At the DFT-r2SCAN level, monoclinic Pd5Pt5Al2 in C2/m shows an interband ε2 (3 eV) of 12 and an interband ε2 (5 eV) of 5.1.
At the DFT-HSE06 level, tetragonal Er2Ge2O7 in P41212 (remark: 4f levels left out) shows a computed band gap of 5.77 eV.
According to r2SCAN+U, orthorhombic LiMnF5 in Pmmn has a hole mass (along a) of 5.5 m_e, a hole mass (along b) of 5.7 m_e and a hole mass (along c) of 16 m_e.
According to DFT-r2SCAN, hexagonal Mn2InC in P63/mmc has a log moment slope with log volume of 0.76 and a hydrostatic bulk modulus of 135 GPa.
At the r2SCAN shifted to the HSE06 gap level, monoclinic HfTiPd2Sn2 in Pm shows a refractive index at long wavelengths of 4.40, an electronic permittivity of 19.4, a refractive index at 589 nm of 5.26, a birefringence at long wavelengths of 0.018, a birefringence at 589 nm of 0.175 and an onset of direct absorption at 1 per μm of 1.29 eV.
According to DFT-r2SCAN, Nb2Pt3S8 in Pbam has a bulk modulus of 34 GPa.
According to r2SCAN + spin-orbit coupling, triclinic Ag6Mo10O33 in P-1 has a valence spin splitting of 0.00 meV, a valence spin splitting coefficient α of 0.00 eV Å, a conduction spin splitting of 0.00 meV and a conduction spin splitting coefficient α of 0.00 eV Å.
According to DFT-r2SCAN, BiRuO4 in C2/c has a sizes of spin moments (with spin-orbit coupling, Ru) of 1.33 μB.